r2SCAN predicts that pentatungsten trisilicide (I4/mcm) (W5Si3-type crystal, [001] tensile test, cell otherwise free to relax) (remark: past the first instability in r2SCAN) has a bond length d of the most stretched W–W pair at a tensile strain of 37.5% of 3.394 Å, a bond length d of the most stretched W–W pair at a tensile strain of 40% of 3.456 Å, a bond length d of the most stretched W–W pair at a tensile strain of 42.5% of 3.518 Å and a bond length d of the most stretched W–W pair at a tensile strain of 45% of 3.580 Å.